Crystal & Space group & System & Theory & Result \\
\hline
KBiTi$_{2}$O$_{6}$ & I4mm, No. 107 & temperature: 300, bands: hse06, carriers: holes, doping: 19 & perturbation theory (r²SCAN) & electronic permittivity, as AMSET was given it 5.0 \\
CaRhIr & P4$_{1}$22, No. 91 & - & r²SCAN & shear modulus 61 GPa; Young's modulus 162 GPa \\